First-principles data

According to r2SCAN meta-GGA, substitutional Ta on Al sites at the RuAl(110)/TiN(111) interface (Ti-terminated TiN) (solute coverage 1 atom per 1.64 nm², 13:21 coincidence cell, 11.3° rotation, TiN strained 1.7% and -1.2%) (remark: not checked against measurements; an idealized interface, with no sites tried inside the TiN; the conductor would break within itself first) has a free-surface segregation energy from a substitutional site in bulk RuAl (negative if bound) (solute on the RuAl fracture surface) of -0.10 eV.
According to r2SCAN meta-GGA, RuAl(110)/SiO2(0001) coincidence interface (α-quartz, O-terminated), Ta on Al site (solute coverage 1 atom per 1.26 nm², 10:6 coincidence cell, 0° rotation, SiO2 strained 1.1% and -1%) (remark: not checked against measurements; an idealized interface, with no sites tried inside the SiO2; the partner has distorted; may not be fully relaxed; the host has moments that may be an artifact; the interface was relaxed in a higher electronic state; the conductor would break within itself first; the fracture surfaces are metastable; the bare oxygen-rich face may have a lower form) has a free-surface segregation energy from a substitutional site in bulk RuAl (negative if bound) (solute on the RuAl fracture surface) of 0.56 eV.